First-principles data

r²SCAN ΔSCF on HSE06 geometries run on fully strained Al0.25Ga0.75N on (0001) GaN, N atom (bonded to 4 Ga at 1.95 to 2.00 Å; 3.1 Å from the defect's centre; 6.2 Å into the GaN from the interface at the N face (000-1) of GaN) at an N vacancy (charge 0; spin moment 1 μB; 6.2 Å into the GaN from the interface at the N face (000-1) of GaN) in a stack (remark: atoms' shifts narrowly missed their lab check; one small model of the interface; the alloy is an ordered stand-in; the mean of any spin-split line) finished: N 1s binding energy shift referenced to the average in the interior of defect-free GaN = 0.00 eV
HSE06 ΔSCF run on SiO2 on Si3N4, N atom (bonded to 3 Si at 1.70 to 1.76 Å; 2.9 Å from the defect's centre; 6.2 Å into the amorphous Si3N4 from the other interface) at an N vacancy (charge 0; spin moment 1 μB; 6.2 Å into the amorphous Si3N4 from the interface) in a stack (remark: atoms' shifts narrowly missed their lab check; one small model of the interface; the mean of any spin-split line) finished: N 1s BE shift (reference: mean peak position inside the amorphous Si3N4, defect absent) = -0.11 eV
r²SCAN ΔSCF on r²SCAN+rVV10 geometries run on amorphous SiO2 with 4.1 F per nm², N atom (bonded to 3 H, and to Si of the surface; donating an H bond to F) of intact adsorbed NH3, coverage 0.69 per nm² (remark: not checked against measurements; one small patch, and a learned potential made the glass; the surface is metastable, as it has a lower form) finished: shift in N 1s core ionisation energy relative to nitrogen attached to 3 H in NH3 gas = 1.87 eV, N 1s BE shift, initial-state part (reference: N bonded to 3 H in gas-phase NH3) = 3.05 eV, core-hole screening part of the N 1s CLS relative to N coordinated to 3 H in an isolated NH3 molecule = -1.18 eV
r²SCAN ΔSCF on r²SCAN+rVV10 geometries run on bare Ge(100), with buckled dimers (p(2×2)), N atom (in C8H24N4Ta; bonded to 2 C and Ta; N-C 1.45 to 1.46 Å, N-Ta 1.97 Å) of reacted Ta(NMe2)5 (split into C8H24N4Ta (on Ge) and C2H6N (on Ge)), coverage 0.78 per nm² (remark: not checked against measurements; other products may be lower) finished: nitrogen 1s core-level binding-energy shift relative to N bonded to 2 C and Ta in gaseous Ta[N(CH3)2]5, mean of 5 atoms of this kind = 0.74 eV, initial-state contribution to the N 1s core-level binding-energy shift relative to N bonded to 2 C and Ta in gaseous Ta(NMe2)5, averaged over 5 such atoms = 2.20 eV, final-state (screening) part of the N 1s shift relative to N bonded to 2 C and Ta in gaseous Ta(NMe2)5, a mean over 5 such atoms = -1.46 eV
PBEsol ΔSCF on r²SCAN+rVV10 geometries run on hydroxylated (-111) surface of monoclinic ZrO2 with 4.5 bridging OH groups per nm², N atom (bonded to 2 C and Zr, and to Zr of the surface; one of 2 alike) of intact adsorbed Zr(NEtMe)4, coverage 0.75 per nm² (remark: not checked against measurements; a bond of the surface opens) finished: N 1s core-level shift with respect to N bound to 2 C and Zr in gaseous Zr(NEtMe)4 = -0.44 eV
r²SCAN ΔSCF run on beta-Si3N4 [P63/m], Mg on Si's site next to Ti on Si's site, charge -2, atom: N with 1 Si at 1.66 Å, 1 Ti at 1.77 Å and 1 Mg at 1.95 Å, 1.8 Å from the defect (remark: such values missed their lab check) finished: N 1s XPS chemical shift vs. the equivalent site in the defect-free crystal = -2.69 eV, N 1s core-level binding energy shift relative to the average over N sites in the perfect crystal = -2.59 eV, initial-state contribution to the N 1s core-level shift relative to the same site in the perfect crystal = -2.19 eV, final-state term of the N 1s CLS (referenced to the equivalent site in the defect-free bulk) = -0.50 eV
r²SCAN ΔSCF on HSE06 geometries run on polar-oriented Al0.25Ga0.75N with SiO2 overlayers, N atom (bonded to 1 Al at 1.93 Å, 1 Si at 1.97 Å and 3 Ga at 1.97 to 2.31 Å; bonded to the added Si; 3.6 Å into the Al0.25Ga0.75N from the interface at the metal face (0001) of Al0.25Ga0.75N) at a Ga dangling bond (backed by three N) with Si in place of the Ga (charge +2; 1.6 Å into the Al0.25Ga0.75N from the interface at the metal face (0001) of Al0.25Ga0.75N) in a stack (remark: atoms' shifts narrowly missed their lab check; one small model of the interface) finished: N 1s binding energy shift with respect to the same atom without the defect = 1.52 eV
HSE06 ΔSCF run on N-incorporated GeO2 on Ge(001), N atom (bonded to 3 Ge at 1.82 to 1.92 Å; 3.7 Å from the defect's centre; 0.9 Å into the amorphous GeO2 from the interface) at a Ge dangling bond (backed by three Ge) (charge -1; 0.5 Å into the Ge from the interface) in a stack (remark: atoms' shifts narrowly missed their lab check; one small model of the interface) finished: N 1s binding energy shift with respect to the same atom without the defect = -0.38 eV
PBEsol ΔSCF on r²SCAN+rVV10 geometries run on bare Rh(111) slab, N atom (in C6H18N3Si; bonded to 2 C and Si) of reacted SiH(NMe2)3 (split into C6H18N3Si (on Rh) and H (on Rh)), coverage 1.01 per nm² (remark: not checked against measurements; other products may be lower; the hole is probably overscreened in this small cell) finished: chemical shift ΔEb of the N 1s core level, vacuum-referenced by adding the adsorbate-free surface's work function, relative to N bound to 2 C and Si in an isolated HSi(NMe2)3 molecule = -0.17 eV
r²SCAN ΔSCF on r²SCAN+rVV10 geometries run on pristine AlN (10-10) facet, N atom (in C9H17N2Zr; bonded to 2 C and Zr, and to Al of the surface; one of 2 alike) of reacted ZrCp(NMe2)3 (split into C9H17N2Zr (on Al and N) and C2H6N (on Al)), coverage 0.59 per nm² (remark: not checked against measurements; other products may be lower) finished: N 1s core-level shift (CLS) vs. gas-phase CpZr(NMe2)3 N bonded to 2 C and Zr, mean of 3 alike atoms = 0.89 eV, initial-state part of the N 1s shift (relative to N bonded to 2 C and Zr in gaseous ZrCp(NMe2)3, a mean over 3 such atoms) = 1.83 eV, final-state (screening) part of the N 1s shift (relative to N bonded to 2 C and Zr in gaseous ZrCp(NMe2)3, a mean over 3 such atoms) = -0.94 eV
HSE06 ΔSCF on r²SCAN+rVV10 geometries run on surface-hydroxylated m-HfO2(-111) (2.3 OH_t and 2.3 OH_br per nm²), N atom (bonded to 2 C and Sn; N-C 1.44 to 1.45 Å, N-Sn 2.08 Å) of intact adsorbed Sn(NMe2)4, coverage 0.76 per nm² (remark: not checked against measurements; at best metastable, as a reacted form is lower) finished: N 1s binding energy shift with respect to N bound to 2 C and one Sn in gas-phase TDMASn = -1.06 eV
HSE06 ΔSCF on r²SCAN+rVV10 geometries run on bare MgO(100), N atom (bonded to 2 C and Hf, and to Mg of the surface; one of 3 alike) of intact adsorbed Hf(NEtMe)4, coverage 0.71 per nm² (remark: not checked against measurements) finished: N 1s core-level shift relative to N bonded to 2 C and one Hf in gas-phase Hf(NEtMe)4 = -0.48 eV
PBEsol ΔSCF on r²SCAN geometries run on hexagonal GaN, (Ge_Ga–Zn_Ga) defect complex, charge 0, atom: N with 1 Ge at 1.85 Å, 2 Ga at 1.95 to 1.96 Å and 1 Zn at 2.07 Å, 1.8 Å from the defect (remark: such values missed their lab check) finished: ΔBE(N 1s) vs. defect-free bulk = 0.12 eV
PBEsol ΔSCF on r²SCAN+rVV10 geometries run on bare Pd(111), N atom (bonded to 2 C and Si, and to Pd of the surface) of intact adsorbed SiMe3(NMe2), coverage 0.95 per nm² (remark: not checked against measurements) finished: core-level N 1s binding-energy shift (relative to N bonded to 2 C and Si in gaseous SiMe3(NMe2), after adding the adsorbate-free surface's work function) = 0.35 eV
r²SCAN ΔSCF on HSE06 geometries run on Si3N4-on-silicon system with (001) substrate orientation, N atom (bonded to 3 Si at 1.75 to 1.78 Å; 2.4 Å from the defect's centre; 1.7 Å into the amorphous Si3N4 from the interface) at an N vacancy (charge +1; 1.6 Å into the amorphous Si3N4 from the interface) in a stack (remark: atoms' shifts narrowly missed their lab check; one small model of the interface) finished: N 1s BE shift (reference: mean peak position inside the amorphous Si3N4, defect absent) = 0.24 eV
r²SCAN ΔSCF on r²SCAN+rVV10 geometries run on adsorbate-free Si(100) with buckled Si-Si dimers in a p(2×2) arrangement, N atom (in C8H21N2Si; bonded to H, C and Si, and to Si of the surface) of reacted SiH2(NHtBu)2 (split into C8H21N2Si (on Si) and H (on Si)), coverage 0.42 per nm² (remark: not checked against measurements; other products may be lower) finished: core-level N 1s binding-energy shift (relative to N bonded to H, C and Si in gaseous SiH2(NHtBu)2) = 1.17 eV, initial-state part of the N 1s shift (relative to N bonded to H, C and Si in gaseous SiH2(NHtBu)2) = 3.43 eV, final-state (screening) part of the N 1s shift (relative to N bonded to H, C and Si in gaseous SiH2(NHtBu)2) = -2.26 eV
r²SCAN ΔSCF on r²SCAN+rVV10 geometries run on bare Co(0001) slab, N atom (bonded to H, C and N) of intact adsorbed benzotriazole, coverage 1.19 per nm² (remark: not checked against measurements) finished: core-level N 1s binding-energy shift (relative to N bonded to H, C and N in gaseous benzotriazole, after adding the adsorbate-free surface's work function) = -1.49 eV, initial-state part of the N 1s shift (relative to N bonded to H, C and N in gaseous benzotriazole, after adding the adsorbate-free surface's work function) = 1.45 eV, final-state (screening) part of the N 1s shift (relative to N bonded to H, C and N in gaseous benzotriazole, after adding the adsorbate-free surface's work function) = -2.94 eV
HSE06 ΔSCF run on polar-oriented GaN with Si3N4 overlayers, N atom (bonded to 3 Si at 1.68 to 1.81 Å; 2.8 Å from the defect's centre; 5.1 Å into the amorphous Si3N4 from the interface at the Ga face (0001) of GaN) at an N dangling bond (backed by two Si) (charge -1; 3.2 Å into the amorphous Si3N4 from the interface at the Ga face (0001) of GaN) in a stack (remark: atoms' shifts narrowly missed their lab check; one small model of the interface; the defect has rebonded away from its first site; includes this model's interface dipole) finished: N 1s binding energy shift referenced to the average in the interior of defect-free GaN = -0.18 eV
PBEsol ΔSCF on r²SCAN+rVV10 geometries run on Ru(0001), with a full layer of H in fcc hollows, N atom (in C11H24HfN3, which has no bond to the surface; bonded to 2 C and Hf; one of 2 alike) of reacted HfCp(NMe2)3 (turned into C11H24HfN3 (with H from the slab, with no bond to the surface)), coverage 0.99 per nm² (remark: not checked against measurements; other products may be lower; the hole is probably overscreened in this small cell; a charge-transfer final state, so the main line may lie higher) finished: core-level N 1s binding-energy shift (relative to N bonded to 2 C and Hf in gaseous HfCp(NMe2)3, a mean over 3 such atoms, after adding the adsorbate-free surface's work function) = 1.23 eV
PBEsol ΔSCF on r²SCAN+rVV10 geometries run on bare Ni(111) slab, N atom (in C6H18N3Ti; bonded to 2 C and Ti; one of 2 alike) of the adsorbed product of the step Ti(NMe2)4 → Ti(NMe2)3* + NMe2*, coverage 1.20 per nm² (remark: not checked against measurements; the product may have lower forms; the hole is probably overscreened in this small cell) finished: N 1s BE shift vs. N bonded to 2 C and Ti in Ti(NMe2)4(g) (adsorbate-free surface WF added) = 0.29 eV
LAK ΔSCF on r²SCAN geometries run on monoclinic HfO2(010) between TiN(001) electrodes with 3.7 more O per nm², N atom (bonded to 5 Ti at 2.09 to 2.27 Å and 1 La at 2.87 Å; bonded to the added La; in the electrode's outer plane) at La on Hf's site (2.8 Å into the monoclinic HfO2(010) from the electrode's outer plane) in a stack (remark: atoms' shifts narrowly missed their lab check; one small model of the interface) finished: N 1s binding energy shift with respect to the same atom without the defect = 0.12 eV
PBEsol ΔSCF on r²SCAN geometries run on ZB GaAs, (N_As–v_As) defect complex, charge +3, atom: N with 4 Ga at 1.97 to 2.12 Å, part of the defect (remark: such values missed their lab check; one k-point can split like atoms by about 0.3 eV) finished: N 1s binding energy minus that of nitrogen substituting for arsenic in charge state 0 = 0.70 eV
HSE06 ΔSCF on r²SCAN+rVV10 geometries run on pristine InP (110) facet, N atom (in C6H18N3Ti; bonded to 2 C and Ti; one of 2 alike) of the adsorbed product of the step Ti(NMe2)4 → Ti(NMe2)3* + NMe2*, coverage 0.68 per nm² (remark: not checked against measurements; the product may have lower forms) finished: ΔEB(N 1s) relative to N bound to 2 C and Ti in TDMAT vapor = 0.55 eV
RPBE ΔSCF on r²SCAN+rVV10 geometries run on bare Mo(110) slab, N atom (bonded to 2 C and Hf) of intact adsorbed Hf(NEt2)4, coverage 0.65 per nm² (remark: not checked against measurements; the hole is probably overscreened in this small cell; a charge-transfer final state, so the main line may lie higher) finished: core-level N 1s binding-energy shift (relative to N bonded to 2 C and Hf in gaseous Hf(NEt2)4, after adding the adsorbate-free surface's work function) = -0.05 eV